{"formula": "Al₂PtLi", "sg": "#225", "case": "at the r2SCAN equilibrium geometry", "xc": "r²SCAN+SOC + Boltzmann transport with a constant mean free path", "remark": "the same calculation in r2SCAN missed its lab check", "295 K Hall concentration (unsigned, from the mean Hall coefficient) [×10²² cm⁻³]": 2.48, "ratio of Hall mobility to mean free path (in nm) at 295 K [cm2/V·s]": 2.15}
{"formula": "AlRu", "sg": "#221", "case": "uniaxial deformation normal to the (111) planes, Poisson effect suppressed", "xc": "r2SCAN", "remark": "run without spin, though a magnetic state lies lower at the highest stress", "Ru-Al bond length (most elongated bond of this type) under a tensile strain of 0% [angstrom]": 2.582, "Ru-Al bond length (most elongated bond of this type) under a tensile strain of 1.2% [angstrom]": 2.613, "Ru-Al bond length (most elongated bond of this type) under a tensile strain of 3% [angstrom]": 2.659, "Ru-Al bond length (most elongated bond of this type) under a tensile strain of 6% [angstrom]": 2.736, "Ru-Al bond length (most elongated bond of this type) under a tensile strain of 9% [angstrom]": 2.814, "Ru-Al bond length (most elongated bond of this type) under a tensile strain of 12% [angstrom]": 2.891}